## Ir4SrB4 [P42/n]
r²SCAN results
⟨q_Bader⟩(Sr): 1.43 e
⟨q_Bader⟩(Ir): -0.52 e
⟨q_Bader⟩(B): 0.16 e

## Mn3O4 [C2/m]
r2SCAN+U results
number of electrons in occupied 3d states per Mn atom: 5.0
centre of gravity of the occupied Mn 3d states with respect to the top of the valence band: -3.64 eV
number of electrons in occupied 2p states per O atom: 5.1
centre of gravity of the occupied O 2p states with respect to the top of the valence band: -4.17 eV